First-principles data

Calculations on tetrakis(dimethylamido)hafnium adsorbed on a full inhibitor layer of aniline (bound by aniline + OH* → C6H6N* + H2O; 4.6 per nm²), less one molecule per cell, on hydroxylated (-111) surface of monoclinic HfO2 with terminal and bridging OH coverages of 2.3 and 2.3 nm⁻², respectively (surface cell area 1.31 nm²) with HSE06-D3(BJ)//r²SCAN+rVV10 (remark: not checked against measurements) yield an adsorption energy for molecular (undissociated) adsorption, negative if favourable of -0.80 eV.

With transition-state theory on r²SCAN+rVV10, we obtain for tricarbonyl(cycloheptatriene)molybdenum adsorbed on a full inhibitor layer of pyridine (bound by pyridine → C5H4N* + ½ H2; 4.5 per nm²) on bare TiN(100) surface (surface cell area 1.78 nm²) (remark: not checked against measurements; its electronic state is in doubt; with estimated vibrations) a log10 of the rate coefficient for molecular desorption in s⁻¹ at 150 °C of 12.0.

Calculations on methoxo(methyl)bis(methylcyclopentadienyl)hafnium adsorbed on NH2-covered SiO2(101) in the α-cristobalite phase with an areal density of 4.9 NH2/nm² (surface cell area 1.63 nm²) with r²SCAN+rVV10 (remark: the slab has a lower form; the surface is metastable, as it has a lower form) yield a nearest-neighbor distance from the molecule's Hf to surface H of 3.14 Å and a Bader charge of the adsorbate of -0.01 e.